According to DFT (r2SCAN), monoclinic Zr3MgY2N6 (C2/m) has a VLT (10 nm film) of 92 %, a hyperbolic window width of 0.00 eV and an interband ε_2 averaged over 800–2500 nm of 5.5.

At the DFT (r2SCAN) level, orthorhombic Al7Th2 (Pbam) shows an interband ε_2 at 0.5 eV of 99, an interband ε_2 at 0.75 eV of 77, an interband ε_2 at 1 eV of 69, an interband ε_2 at 1.25 eV of 52, an interband ε_2 at 1.5 eV of 48 and an interband ε_2 at 2 eV of 36.

At the DFT (r2SCAN) level, Y5In2Ga (Pbam) shows a CIELAB lightness of 76, a CIELAB a* of 4, a b* value of 6 and a C* value in CIELAB color space of 7.

At the DFT (r2SCAN) level, recoil-free γ-ray resonance absorption by antimony-121 in orthorhombic RhSbS (Pbca) shows an isomeric shift of Sb referred to InSb of -0.20 mm/s, an electric quadrupole interaction parameter eQV_zz for antimony of -16.05 mm/s, an EFG tensor eigenvalue V_zz for Sb of 36.6 ×10²¹ V/m² and an EFG asymmetry parameter η at the Sb site of 0.10.

At the r2SCAN+rVV10 level, monoclinic AgYSrTe3 (P21/m) shows an effective mass of holes in the b direction of 0.24 m_e, a hole effective mass at 16° from the normal to the bc plane of 1.3 m_e and a hole effective mass at 16° from the c axis of 4.4 m_e.

At the DFT (r2SCAN) level, tetragonal Zn3Au4MgSr2 (P-4m2) shows a small-sphere absorption in water over the 400–700 nm range of 23 μm²/μm³ and a small-sphere absorption in water over the 700–1350 nm range of 3.3 μm²/μm³.

According to DFT (r2SCAN), orthorhombic OsSc3C4 (Immm) has a Bader partial charge averaged over Sc sites of 1.68 e, a Bader partial charge averaged over Os sites of -0.15 e and a Bader partial charge averaged over C sites of -1.22 e.

At the DFT (r2SCAN) level, monoclinic Ga4Sc5 (C2/m) shows a CIELAB lightness of 73, a CIELAB a* of 3, a b* value of 5 and a C* value in CIELAB color space of 6.